Simulation summary

With OFR2, we obtain for Ba2NiO4 (space group I4/mmm) a D(E) averaged from about 0.2 eV below to about 0.2 eV above E_F of 1.051 states/eV per atom. With DFT (r2SCAN), we obtain for cubic V₃W(110) surface (space group Fm-3m) (4.3 Å film) a D(E) averaged from about 0.2 eV below to about 0.2 eV above E_F of 1.488 states/eV per atom. With DFT (r2SCAN), we obtain for a (110)-cut slab of Ta₈Rh (about 14 Å thick) a D(E) averaged from about 0.2 eV below to about 0.2 eV above E_F of 0.916 states/eV per atom. Calculations on orthorhombic Hf₃SiN(110) surface (space group Cmcm) (9.6 Å film) with r2SCAN+SOC yield a D(E) averaged from about 0.2 eV below to about 0.2 eV above E_F of 0.596 states/eV per atom. With DFT (LDA), we obtain for a sheet of SbSe2 (space group R-3m) (4 layers) a D(E) averaged from about 0.2 eV below to about 0.2 eV above E_F of 0.592 states/eV per atom. With DFT (r2SCAN), we obtain for tetragonal MgPd₈(100) surface (space group I4/mmm) (8.3 Å film) a D(E) averaged from about 0.2 eV below to about 0.2 eV above E_F of 1.352 states/eV per atom. With DFT (r2SCAN), we obtain for monoclinic La₃Ru₂Cu₄(110) surface (space group C2/m) (7.8 Å film) a D(E) averaged from about 0.2 eV below to about 0.2 eV above E_F of 0.412 states/eV per atom. Calculations on orthorhombic AuGa(110) surface (space group Pnma) (9.3 Å film) with DFT-PBEsol (remark: doubtful) yield a D(E) averaged from about 0.2 eV below to about 0.2 eV above E_F of 0.288 states/eV per atom. Calculations on monoclinic Y₆GeTe₃Se₂(010) surface (space group C2/m) (18.6 Å film) with DFT (r2SCAN) yield a D(E) averaged from about 0.2 eV below to about 0.2 eV above E_F of 0.494 states/eV per atom. With DFT-PBEsol, we obtain for hexagonal Mg₂PtSn(0001) surface (space group P6₃/mmc) (16.9 Å film) (remark: doubtful) a D(E) averaged from about 0.2 eV below to about 0.2 eV above E_F of 0.300 states/eV per atom. Calculations on orthorhombic Ti₂Pd₃(100) surface (space group Cmcm) (21.1 Å film) with DFT (r2SCAN) yield a D(E) averaged from about 0.2 eV below to about 0.2 eV above E_F of 0.954 states/eV per atom. Calculations on tetragonal RhPt₂Zn(100) surface (space group I4/mmm) (7.7 Å film) with optPBE-vdW yield a D(E) averaged from about 0.2 eV below to about 0.2 eV above E_F of 1.044 states/eV per atom and a max. atomic spin moment m_s of 0.000 μB. With DFT-PBEsol, we obtain for UPt2Sn (space group P63/mmc) a D(E) averaged from about 0.2 eV below to about 0.2 eV above E_F of 1.584 states/eV per atom, a spin polarisation of the electronic states near the Fermi level of 43.67 % and a max. atomic spin moment m_s of 1.167 μB. Calculations on the (10-10) surface of Mg5Zn (space group R32) (9.2 Å film) with DFT (LDA) yield a D(E) averaged from about 0.2 eV below to about 0.2 eV above E_F of 0.449 states/eV per atom. With DFT-PBEsol, we obtain for tetragonal Y₅CuTe₄(110) surface (space group I4/m) (13.4 Å film) (remark: doubtful: the average over energy may be far from the value at the Fermi level itself, and can even change the other way) a D(E) averaged from about 0.2 eV below to about 0.2 eV above E_F of 0.501 states/eV per atom. Calculations on tetragonal ScZrIn(100) surface (space group I4mm) (8.2 Å film) with DFT (LDA) yield a D(E) averaged from about 0.2 eV below to about 0.2 eV above E_F of 1.122 states/eV per atom.